When Pb₂S₃Tl₂ (C2/m, no. 12) ((001) biaxial strain, ε = +2%) is calculated with r²SCAN+rVV10, the maximum first-shell Tl–neighbour separation r_max is 3.273 Å and the relative change in the (001) interplanar spacing is -1.678 %. We ran r²SCAN on Tl3NbO4 (Imm2) (at 6 GPa) and found that its maximum first-shell Tl–neighbour separation r_max is 2.661 Å and its ΔV/V is -14.57 %. When BrHSTl₂ (P2₁/m, no. 11) (-1% axial strain in the [100] direction) is calculated with r²SCAN, the maximum first-shell Tl–neighbour separation r_max is 3.691 Å.